DFT results

a-InGaZnO₄ with interstitial H, Δμ = 0 relative to ½H₂, E_F = CBM, sample 8 with 168 atoms / HSE06 (relaxed in HSE06) (remark: a learned potential made the glass; the activation energy is too high, to judge by measurements; corrected for the glass's own relaxation) / E_form,min + E_mig (long-range), charge +1 0.32 eV